formula  space group  method  net magnetization [μB per atom]
ordered Ge0.75Si0.25O2  P21/c  r2SCAN meta-GGA  0.00